First-principles data

Task: estimate the HSE result for an oxygen divacancy (V_{O}–V_{O}) in monoclinic HfO2 (charge -3, spin 1/2, on the O site with 4 Hf at a mean 2.20 Å and the O site with 4 Hf at a mean 2.20 Å, about Ci symmetry, nucleus: Hf with 6 O at 2.06 to 2.28 Å, 3.36 Å from the atom with the most spin, mean of 2 alike).
Answer: Voronoi atomic spin population ρ 0.070 electrons, PAW-sphere s spin population of the atom 0.001 electrons, atomic p spin population ρp (PAW sphere) 0.001 electrons and Nd↑ − Nd↓ in the atom's PAW sphere 0.046 electrons

Task: estimate the DD-PBE0 on HSE06 geometries result for a H interstitial defect paired with a H interstitial defect (H_{i}–H_{i}) in 4H-SiC (P63mc) (4H polytype, charge -1, spin 1/2, about C1 symmetry, nucleus: Si with 4 C at 1.89 to 1.90 Å and 1 H at 1.95 Å, 1.95 Å from the atom with the most spin) (remark: this charge is never the stable one).
Answer: Voronoi atomic spin population ρ 0.016 electrons

Q: What does PBEsol on HSE06 geometries give for substitutional Pt paired with a C interstitial defect (Pt_{Si}–C_{i}) in Si (charge -1, spin 1/2, about Cs symmetry, nucleus: Si with 1 C at 1.87 Å, 3 Si at 2.30 to 2.51 Å and 1 Pt at 2.40 Å, 1.87 Å from the atom with the most spin, mean of 2 alike) (remark: another electronic state than HSE06's)?
A: The Voronoi atomic spin population ρ is 0.050 electrons.

Task: estimate the PBEsol on HSE06 geometries result for a Pt interstitial defect (Pt_{i}) in alpha-quartz SiO2 (P3221) (charge +1, spin 1/2, about C2 symmetry, nucleus: Pt with 2 O at 2.05 Å, part of the defect and with the most spin).
Answer: Voronoi atomic spin population ρ 0.714 electrons

Q: What does DD-PBE0 on HSE06 geometries give for C substituting for N paired with a vacancy on the N sublattice (C_{N}–V_{N}) in sinoite (Si2N2O) (charge +3, spin 1/2, about C1 symmetry, nucleus: Si with 1 O at 1.61 Å and 3 N at 1.71 to 1.74 Å, 4.43 Å from the atom with the most spin)?
A: The Voronoi atomic spin population ρ is 0.002 electrons.